DFT results

Compound	Symmetry	Functional	Bulk modulus [GPa]
NaAuO	Cmme, no. 67	MACE-MPA-0 (machine-learned potential)	34
Al3PAsSb	Imm2, no. 44	MACE-MPA-0 (machine-learned potential)	74